Computed values

## Cs2MgHgBr6 in Fm-3m
DFT-r2SCAN results
density: 4.85 g/cm³
energy above competing phases: 46 meV/atom
cohesive energy: 2.66 eV/atom

## potassium tetrafluoroargentate(III) (KAgF4) in I4/mcm
DD-r²SCANH with spin-orbit coupling results
calculated band gap: 6.81 eV